| compound | case | functional | ¹⁷O isotropic hyperfine coupling constant [MHz] | ¹⁷O anisotropic hfi parameter (A∥ − a)/2 [MHz] | ¹⁷O quadrupole coupling constant [MHz] | EFG asymmetry parameter η | Voronoi spin population of the atom [electrons] | s-orbital spin population in the atom's PAW sphere [electrons] |
|---|---|---|---|---|---|---|---|---|
| m-ZrO2 | Zr-site Ga adjacent to an O vacancy (Ga_Zr–V_O), charge -2, spin 1/2, on the O site with 3 Zr at a mean 2.09 Å, about C1 symmetry, nucleus: O with 3 Zr at 2.04 to 2.18 Å, 3.82 Å from the atom with the most spin | hybrid DFT (HSE06) | -6.20 | -0.78 | 1.01 | 0.71 | 0.015 | 0.001 |